1. triclinic AsCaO$_{3}$ [P$\bar{1}$]: r2SCAN meta-GGA hole mass (at 11° from c) 2.2 m_e, hole mass (at 9° from b) 6.8 m_e, hole mass (at 6° from the normal to the bc plane) 17 m_e
2. monoclinic rubidium copper trichloride (RbCuCl$_{3}$) [C2/c]: r2SCAN+rVV10 hole mass (at 13° from a) 12 m_e, hole mass (at 13° from the normal to the ab plane) 16 m_e, hole mass (along b) 28 m_e
3. tetragonal YInWO$_{6}$ (yttrium indium tungsten oxide) [P4$_{2}$nm]: r2SCAN meta-GGA hole mass (in the ab plane) 2.5 m_e, hole mass (along c) 2.5 m_e
4. orthorhombic Br$_{4}$ClTl$_{5}$ [Immm]: r2SCAN+rVV10 hole mass (along b) 0.41 m_e, hole mass (along a) 0.44 m_e, hole mass (along c) 0.48 m_e